Task: estimate the LDA result for Ga8P3As2Sb3 in Pm (+2.4% biaxial strain in the (100) plane).
Answer: energy relative to the unstrained cell 12.07 meV/atom and mean in-plane stress, positive in tension 3.301 GPa

Q: What does GGA-PBE give for Hf2ZrSiO8 in Amm2?
A: The volume is 11.2 Å³/atom.

Q: What does GGA-PBEsol give for AuGa3 in Amm2 (+4.5% biaxial strain in the (001) plane)?
A: The volume is 18.4 Å³/atom.

Task: estimate the MS2 result for FeMn2 in P-3m1 (remark: doubtful).
Answer: density of states within about 0.2 eV of the Fermi level 1.736 states/eV per atom and mean Fermi velocity 2.857 10⁵ m/s